Q: What does GGA-PBEsol give for Al<sub>3</sub>In<sub>2</sub>P<sub>2</sub>As<sub>3</sub> [R3m] (remark: doubtful)?
A: The CBM effective mass is 0.09 m_0.

Task: estimate the r²SCAN result for AlNbO4 [Pnc2] (remark: doubtful).
Answer: CBM effective mass 3.25 m_0

Q: What does r²SCAN give for InLiP [P-3m1]?
A: The CBM effective mass is 0.35 m_0.

Task: estimate the r²SCAN result for LiRuAs2O6 [R3] (remark: not the ground state; doubtful).
Answer: CBM effective mass 1.74 m_0

Q: What does DFT-LDA give for TiZrCa<sub>2</sub>O<sub>6</sub> [C2/m]?
A: The CBM effective mass is 0.79 m_0.

Task: estimate the GGA-PBEsol result for Pb3ZnSTeSe2 [Amm2] (remark: doubtful: it relaxed to a cell whose proportions differ from the given one's by over 8%).
Answer: CBM effective mass 0.20 m_0

Q: What does r²SCAN give for GaAl<sub>2</sub>Cu<sub>3</sub>S<sub>6</sub> [C2/m] (remark: doubtful)?
A: The CBM effective mass is 0.36 m_0.

Q: What does r2SCAN+rVV10 give for PtHf<sub>2</sub>S<sub>3</sub>Se<sub>3</sub> [P3m1]?
A: The CBM effective mass is 0.46 m_0.